Calculated properties

r2SCAN meta-GGA run on orthorhombic Al2GaP2Sb (space group Imm2), Bi dopant on a Sb site (Bi_Sb), substituted fraction x = 1/5 finished: length of lattice vector a = 4.036 Å, b lattice parameter = 4.037 Å, cell parameter along the c axis = 17.11 Å, mean dopant-site bond length (CN = 4) = 2.650 Å, change in average atomic volume = 0.594 %
PET-MAD-S 1.6 (machine-learned potential) run on orthorhombic InSc3Mg (space group Cmcm) finished: frequency of the lowest Γ-point optical mode (negative values denote imaginary frequencies) = 84.48 cm⁻¹
DFT (PBEsol) run on monoclinic Al2MgBa (space group C2/m) finished: DOS within ~0.4 eV of EF = 0.714 states/eV per atom, Hill shear modulus = 18.97 GPa, VRH Young's modulus = 48.32 GPa, Poisson's ratio (Hill) = 0.274, polycrystalline longitudinal elastic wave velocity vl = 4.420 km/s, shear sound speed (polycrystalline) = 2.467 km/s
HISS run on monoclinic Rb4HCl2Br (space group P2/m), neutral Cl vacancy (V_Cl) (site 1 of 2), supercell of 32 atoms finished: calculated largest energy gap near the Fermi level = 2.853 eV, calculated E_gap (HOMO-LUMO) = 0.951 eV, cell spin magnetic moment = 1 μB, largest single-site spin moment (m_max) = 0.023 μB
rev-vdW-DF2 run on trigonal PtPdSb2 (space group P-3m1), neutral Pd on the Sb site (Pd_Sb), supercell of 36 atoms finished: DOS within ~0.4 eV of EF = 0.509 states/eV per atom
r2SCAN meta-GGA run on SrMnSb2 (space group P4/nmm), (100) surface, 4.4 Å film (remark: not the ground state) finished: magnetic moment per atom = 1.02 μ_B/atom
DFT (PBEsol) run on K2Li3Br5 (space group C2/m), neutral Br vacancy (site 3 of 3), 30-atom cell (remark: doubtful: the moment doesn't fit the electron count, so bands are partly filled on this k-mesh) finished: cell spin magnetic moment = 0.750 μB, largest single-site spin moment (m_max) = 0.024 μB
r2SCAN meta-GGA run on rhombohedral AgLaSeTe (space group R-3m), (11-20) surface plane, slab thickness = 4.7 Å finished: specific surface energy = 0.38 J/m2